Computed values

DD-PBE0 on HSE06 geometries predicts that substitutional Au on the Mg site in MgO (charge 0, spin 1/2, about D4h symmetry, nucleus: Mg with 6 O at 2.09 to 2.12 Å, 2.99 Å from the atom with the most spin, mean of 4 alike) has a C$_Q$(²⁵Mg) of 1.38 MHz and a spin density integrated over the atom's Voronoi cell of -0.003 electrons.